| compound | system | method | remark | CBM depth below vacuum [eV] |
|---|---|---|---|---|
| Sn3S2Se4 | atomically thin sheet | DFT (PBEsol) | doubtful | 5.31 |
| GeBiSbTe4 | atomically thin sheet | WC | doubtful | 4.24 |